a-InGaZnO (In:Ga:Zn = 1:1:4), O atom (bonded to 1 Ga and 3 Zn; 2.78 Å from the defect) at an O vacancy holding one H (charge -1; as H on metal; the missing O was bonded to 2 Ga and 2 Zn; nearest metals Zn at 1.3 Å, Ga at 1.9 Å, Ga at 2.4 Å, Zn at 2.5 Å and Zn at 2.9 Å) by r²SCAN (remark: not checked against measurements; a learned potential made the glass; metals trap two of the electrons, and in HSE06 such forms are almost never as stable as charge +1; without the cell's charged background, about 0.2 eV higher per unit of positive charge; with the core hole its sign may differ) => ΔEB(O 1s, initial state) with respect to the pristine-film O average 0.02 eV, initial-state ΔBE(O 1s) vs. the same atom without the defect -0.20 eV
dissociation of adsorbed AlH(CH3)2 into adsorbed Al(CH3)2 and H on Al/Ni-terminated NiAl(110) at a preadsorbed Ni coverage of 22.4 nm⁻², 0.94 nm² cell by r²SCAN+rVV10//rev-vdW-DF2 (remark: the same calculation in rev-vdW-DF2 missed its lab check on clean surfaces' barriers; the surface itself rearranges; may include the slab's own magnetism; the program warned about an electronic state; the layer rearranges into a higher form than its reference, and a lower one may exist; an adsorbed state may be short-lived; it may split as it lands) => forward activation barrier from the adsorbed reactant 0.08 eV
aqueous cleavage of the Ga-O bond of Ga(OH)2(H2O)-OZn(OH)(H2O)2 (a cluster model of an oxide of In, Ga, Zn or Sn, such as IGZO or ITO) by oxalic acid, 3 further explicit waters, etchant at 1 mol/L, a path on which the metal first binds the new group by LC-ωPBE-D3(BJ)/SMD//B3LYP-D4 (remark: this method missed its lab check; includes the metal's uptake of water; the metal may hold too few waters; forms with a further bridge, which can be much lower, were left out) => G(reactant complex) − G(separated reactants) at 25 °C -54.5 kJ/mol, G_rel of the 1st TS (forming Ga–O bond, 25 °C, zero at separated reactants) -19.1 kJ/mol, Gibbs energy of the 2nd intermediate with respect to the infinitely separated reactants at 25 °C (bond retained, new group other than water coordinated to the metal) -76.9 kJ/mol, G_rel of the 3rd TS (Ga–O bond scission with H transfer, T = 25 °C, zero at isolated reactants) -21.1 kJ/mol, relative free energy of the product complex (PC) at 25 °C, with the sum of the isolated reactants set to zero -57.5 kJ/mol
Ge(100)-(2×1):H, one H per surface dimer atom, reaction Ge-H* + SiH(NMe2)3 → Ge-NMe2* + SiH2(NMe2)2 (ligand's swap with surface hydrogen), 1.28 nm² cell by ωB97M-V//r²SCAN+rVV10 (remark: not checked against measurements) => precursor-state adsorption energy before reaction (negative = bound) -0.68 eV, reaction energy after desorption of the gaseous product, relative to the separated reactants 0.65 eV, overall reaction energy at the best site found, separated reactants to separated products 0.55 eV, energy of reaction from isolated reactants to adsorbed products, before any product desorbs 0.05 eV, desorption energy of the gaseous product 0.60 eV